a short-circuited TiN(111)/Al₀.₆₇Sc₀.₃₃N(0001)/TiN(111) capacitor with a wurtzite film and Ti-terminated electrodes (8 cation planes thick, ordered alloy with zigzag chains of the rarer cation, rock-salt TiN strained to fit the film, abrupt single-domain model, with 1 N removed and 1 O added for each outermost cation at its top interface, polarized toward the top interface) was studied in RPBE on r2SCAN+rVV10 geometries (remark: the same calculation in HSE06 missed its lab check; the electrode is strained by up to 5.6%; a band edge is near the Fermi level in r2SCAN+rVV10, so carriers may spill into the film), where its n-type Schottky barrier with polarisation pointing away from the interface equals 0.39 eV, its electron Schottky barrier height with polarization pointing toward the interface equals 0.02 eV, its Φp (P pointing away from the interface) equals 2.38 eV and its hole Schottky barrier height with polarization pointing toward the interface equals 2.75 eV.

a shorted capacitor of wurtzite Al₀.₆₇Sc₀.₃₃N (0001) on Pt(111) and under Pd(111) (8 cation planes thick, ordered alloy with zigzag chains of the rarer cation, fcc Pt and fcc Pd strained to fit the film, abrupt single-domain model, polarized away from the top interface) was studied in TASK on r2SCAN+rVV10 geometries (remark: the same calculation in HSE06 missed its lab check), where its n-type Schottky barrier with polarisation pointing away from the interface equals 2.55 eV, its electron Schottky barrier height with polarization pointing toward the interface equals 2.66 eV, its Φp (P pointing away from the interface) equals 1.39 eV and its hole Schottky barrier height with polarization pointing toward the interface equals 1.28 eV.

a short-circuited Mo(110)/wurtzite Al₀.₆₇Sc₀.₃₃N(0001)/Mo(110) capacitor (8 cation planes thick, ordered alloy with zigzag chains of the rarer cation, bcc Mo strained to fit the film, single domain, with Y in place of all the outermost cations at its top interface, polarized away from the top interface) was studied in PBEsol on r2SCAN+rVV10 geometries (remark: the same calculation in HSE06 missed its lab check; carriers spilled into the film in r2SCAN+rVV10, so barriers and fields reflect a pinned band edge, not the interface), where its n-type Schottky barrier with polarisation pointing away from the interface equals -0.45 eV, its electron Schottky barrier height with polarization pointing toward the interface equals 1.31 eV, its Φp (P pointing away from the interface) equals 3.36 eV and its hole Schottky barrier height with polarization pointing toward the interface equals 1.60 eV.

Within RPBE on r2SCAN+rVV10 geometries, a shorted capacitor of tetragonal (P4mm) KNbO3 (001) between Ir(001) electrodes (16 cation planes thick, ending in NbO2 below and KO above, fcc Ir strained to fit the film, abrupt single-domain model, polarized toward the top interface) (remark: the same calculation in HSE06 missed its lab check; sensitive to the k-mesh; a band edge is near the Fermi level in r2SCAN+rVV10, so carriers may spill into the film) is found to have an n-type Schottky barrier with polarisation pointing away from the interface of 0.16 eV, an electron Schottky barrier height with polarization pointing toward the interface of -0.07 eV, a Φp (P pointing away from the interface) of 1.48 eV and a hole Schottky barrier height with polarization pointing toward the interface of 1.71 eV.

Within r2SCAN+rVV10, the short-circuited Pt/o-Hf₀.₅Zr₀.₅O₂/Pt heterostructure (polar Pca2_1 phase, all layers (111)-oriented) (6 cation planes thick, ordered alloy, fcc Pt strained to fit the film, abrupt single-domain model, polarization counted from cubic fluorite, with La in place of all the outermost cations and 1/2 O removed for each outermost cation at its top interface, polarized away from the top interface) (remark: the same calculation in HSE06 missed its lab check) is found to have an n-type Schottky barrier with polarisation pointing away from the interface of 3.35 eV, an electron Schottky barrier height with polarization pointing toward the interface of 2.34 eV, a Φp (P pointing away from the interface) of 1.14 eV and a hole Schottky barrier height with polarization pointing toward the interface of 2.15 eV.

the short-circuited Rh/o-Hf₀.₅Zr₀.₅O₂/Rh heterostructure (polar Pca2_1 phase, all layers (111)-oriented) (6 cation planes thick, ordered alloy, fcc Rh strained to fit the film, abrupt single-domain model, polarization counted from cubic fluorite, with 1/2 H added for each outermost cation at its top interface, polarized toward the top interface) was studied in r2SCAN+rVV10 (remark: the same calculation in HSE06 missed its lab check), where its n-type Schottky barrier with polarisation pointing away from the interface equals 2.07 eV, its electron Schottky barrier height with polarization pointing toward the interface equals 2.17 eV, its Φp (P pointing away from the interface) equals 2.53 eV and its hole Schottky barrier height with polarization pointing toward the interface equals 2.43 eV.

Within HSE06 band edges on the r2SCAN+rVV10 line-up, a shorted capacitor of polar (Pca21) HfO2 (111) between Ru(0001) electrodes (6 cation planes thick, hcp Ru strained to fit the film, abrupt single-domain model, polarization counted from cubic fluorite, with 1/2 O added and 1/2 H added for each outermost cation at its top interface, polarized away from the top interface) (remark: this method missed its lab check) is found to have an n-type Schottky barrier with polarisation pointing away from the interface of 2.98 eV, an electron Schottky barrier height with polarization pointing toward the interface of 2.78 eV, a Φp (P pointing away from the interface) of 3.12 eV and a hole Schottky barrier height with polarization pointing toward the interface of 3.32 eV.

Within HSE06 band edges on the r2SCAN+rVV10 line-up, a metal-ferroelectric-metal stack of (001)-oriented P4mm PbTiO₃ and Au(001) electrodes at zero bias (thickness 16 cation planes, TiO₂ at the lower interface and PbO at the upper, fcc Au at the film's in-plane lattice constant, abrupt interfaces, one domain, P↑ pointing at the top interface) (remark: this method missed its lab check; the electrode is strained by up to 5.7%) is found to have an n-type Schottky barrier with polarisation pointing away from the interface of 1.66 eV, an electron Schottky barrier height with polarization pointing toward the interface of 0.85 eV, a Φp (P pointing away from the interface) of 1.23 eV and a hole Schottky barrier height with polarization pointing toward the interface of 2.05 eV.

a short-circuited Pt(111)/wurtzite AlN(0001)/Pt(111) capacitor (8 cation planes thick, fcc Pt strained to fit the film, abrupt single-domain model, with 1/3 H added for each outermost cation at its top interface, polarized toward the top interface) was studied in r2SCAN+rVV10 (remark: the same calculation in HSE06 missed its lab check; an electrode reconstructed), where its n-type Schottky barrier with polarisation pointing away from the interface equals 3.49 eV, its electron Schottky barrier height with polarization pointing toward the interface equals 3.37 eV, its Φp (P pointing away from the interface) equals 1.42 eV and its hole Schottky barrier height with polarization pointing toward the interface equals 1.54 eV.

Within HSE06 band edges on the r2SCAN+rVV10 line-up, a shorted capacitor of polar (Pca21) Hf0.5Zr0.5O2 (001) between Ti-ended TiN(111) electrodes (8 cation planes thick, ordered alloy, rock-salt TiN strained to fit the film, abrupt single-domain model, polarization counted from cubic fluorite, with Hf in place of all the outermost cations at its top interface, polarized away from the top interface) (remark: this method missed its lab check; the film became distorted at an interface) is found to have an n-type Schottky barrier with polarisation pointing away from the interface of 1.26 eV, an electron Schottky barrier height with polarization pointing toward the interface of 0.81 eV, a Φp (P pointing away from the interface) of 4.48 eV and a hole Schottky barrier height with polarization pointing toward the interface of 4.93 eV.

Within RPBE on r2SCAN+rVV10 geometries, a short-circuited Mo(110)/Hf₀.₅Zr₀.₅O₂(001)/Mo(110) capacitor with a polar Pca2_1 film (8 cation planes thick, ordered alloy, bcc Mo strained to fit the film, abrupt single-domain model, polarization counted from cubic fluorite, with V in place of all the outermost cations and 1/2 O added for each outermost cation at its top interface, polarized toward the top interface) (remark: the same calculation in HSE06 missed its lab check; sensitive to spin) is found to have an n-type Schottky barrier with polarisation pointing away from the interface of 1.49 eV, an electron Schottky barrier height with polarization pointing toward the interface of 2.08 eV, a Φp (P pointing away from the interface) of 2.68 eV and a hole Schottky barrier height with polarization pointing toward the interface of 2.09 eV.

Within HSE06 band edges on the r2SCAN+rVV10 line-up, the short-circuited Ir/o-Hf₀.₅Zr₀.₅O₂/Ir heterostructure (polar Pca2_1 phase, all layers (111)-oriented) (6 cation planes thick, ordered alloy, fcc Ir strained to fit the film, abrupt single-domain model, polarization counted from cubic fluorite, with 1/2 O added for each outermost cation at its top interface, polarized toward the top interface) (remark: this method missed its lab check) is found to have an n-type Schottky barrier with polarisation pointing away from the interface of 2.62 eV, an electron Schottky barrier height with polarization pointing toward the interface of 3.06 eV, a Φp (P pointing away from the interface) of 3.14 eV and a hole Schottky barrier height with polarization pointing toward the interface of 2.70 eV.